Calculated properties

optB88-vdW//r²SCAN+rVV10 gives tris(methylcyclopentadienyl)yttrium adsorbed on a-HfO2 (6.7 OH/nm²) (simulation cell cross-section 1.19 nm²) (remark: not checked against measurements; crowded by its periodic images; one patch of a glass that a learned potential made) an energy change on adsorption of the intact molecule (negative if bound) of -1.64 eV.
rev-vdW-DF2//r²SCAN+rVV10 predicts that the reaction [C2H6N]* + Ru(cymene)(chd) → [C2H6N]Ru(cymene)* + chd (Ru(cymene)(chd) = (1,3-cyclohexadiene)(p-cymene)ruthenium) at a full inhibitor layer of bis(dimethylamino)dimethylsilane (bound by SiMe2(NMe2)2 → SiC4H12N* + C2H6N*; 1.1 per nm²) on pristine TiN(100) (simulation cell cross-section 1.78 nm²) (remark: not checked against measurements; from a constrained structure, not a true saddle) has an apparent activation energy relative to the separated reactants of 2.20 eV and a barrier height measured from the adsorbed state of 2.90 eV.